TiO2 in Pnma by DFT (r2SCAN) => ΔE_f -3.3 eV atom⁻¹; vs experiment: TiO2 (rutile, P42/mnm): formation enthalpy -942 kJ/mol (298 K)
Ga2S3 in Cmc2_1, no spin by r2SCAN+rVV10 => ΔE_f -0.8 eV atom⁻¹; vs experiment: Ga2S3 (Cc): formation enthalpy -122.8 kcal/mol, or -1.065 eV/atom (298 K)
Ti21W28C34 in R3 by DFT (r2SCAN) => ΔE_f -0.6 eV atom⁻¹
As5NbTi3 in Cm by r2SCAN+rVV10 => ΔE_f -0.8 eV atom⁻¹
As4Ca4Hf in P2_12_12_1 by r2SCAN+rVV10 => ΔE_f -1.3 eV atom⁻¹
O5PV in Pmmn, no spin by DFT (r2SCAN) => ΔE_f -2.3 eV atom⁻¹; vs experiment: O5PV (phase not stated): formation enthalpy -1658.5 kJ/mol, or -2.4556 eV/atom (298 K)
Ge5OSe4 in P2_1/m by r2SCAN+rVV10 => ΔE_f -0.4 eV atom⁻¹
C2MnMo2W in Pc by DFT (r2SCAN) => ΔE_f -0.1 eV atom⁻¹
AsHfTe in Immm by r2SCAN+rVV10 => ΔE_f -0.9 eV atom⁻¹
Au4La3Pt2 in P-62m by DFT (r2SCAN) => ΔE_f -1.0 eV atom⁻¹
Co2Li4Na2O5 in Pmn2_1 by r2SCAN+U => ΔE_f -1.6 eV atom⁻¹
AlCoMnNi in Pmmm by DFT (r2SCAN) => ΔE_f -0.5 eV atom⁻¹
SiAs2Se5 in C2 by r2SCAN+rVV10 => ΔE_f -0.2 eV atom⁻¹
GdIBr in R3m by DFT (r2SCAN) => ΔE_f -1.7 eV atom⁻¹
Sr2Mo2O5 in Cmcm by DFT (r2SCAN) => ΔE_f -2.5 eV atom⁻¹
BCu3O5 in P2_1/c by r2SCAN+U => ΔE_f -1.3 eV atom⁻¹